Computed values

Compound  Symmetry  Functional  net spin moment [μB/atom]
Sr3Sc2Si3O12  Ia-3d, no. 230  r2SCAN0  0.0
AgCuO2  P2/m, no. 10  r2SCAN+U  0.0
YBO3 (yttrium borate)  R-3c, no. 167  HSE06 hybrid DFT  0.0
Li2AgTaTe4  P2/m  r2SCAN meta-GGA  0.0
Li2Ba2(SO4)3  P2_13, no. 198  HSE06 hybrid DFT  0.0
Ti7MoN8  R3m, no. 160  r2SCAN meta-GGA  0.0
CuHgZn  Imma, no. 74  r2SCAN+rVV10  0.0
YAg  Cmcm, no. 63  r2SCAN meta-GGA  0.0
MoSb2O6  P-1  r2SCAN+rVV10  0.0
Mg2AsH  I-42d, no. 122  r2SCAN meta-GGA  0.0
Zn5Ga16O2N18  Cm  r2SCAN meta-GGA  0.0
NaSbTe2  R-3m, no. 166  r2SCAN+rVV10  0.0
Mg2NbO2F3  Imm2  r2SCAN meta-GGA  0.0
RuGaAl  Fdd2, no. 43  r2SCAN meta-GGA  0.0
(NO)(SO3F)  P1, no. 1  rev-vdW-DF2  0.0
TiGe2O6  P-31m  r2SCAN meta-GGA  0.0
HgTa2O6  Pnma  r2SCAN meta-GGA  0.0
TiWO5  P-1, no. 2  r2SCAN+U  0.0
BiAsO3  P21  r2SCAN+D4  0.0
TaCrNiB2  Imm2, no. 44  r2SCAN meta-GGA  0.0
Y3CS  C2/m, no. 12  DFT (PBEsol)  0.0
CaReB4  Pbam  r2SCAN meta-GGA  0.0
AlSb2O6  P42/mnm  r2SCAN meta-GGA  0.0
MgIn2S4 (magnesium indium sulfide)  R-3m, no. 166  r2SCAN+rVV10  0.0
BiV2SbO8  C2, no. 5  r2SCAN meta-GGA  0.0
La2HfO2N2  Pbam, no. 55  r2SCAN meta-GGA  0.0
TiNiPt2  P4/mmm, no. 123  r2SCAN meta-GGA  0.0
K4Sr28Sn11Bi28  P-4, no. 81  r2SCAN+rVV10  0.0
CuHg3O4  C2/c  r2SCAN+U  0.0
sulvanite-type copper tantalum selenide  -  HSE06 hybrid DFT  0.0
Ca4ZrN3  P21/m  r2SCAN meta-GGA  0.0
LiSc(TeO3)2  R3, no. 146  r2SCAN+D4  0.0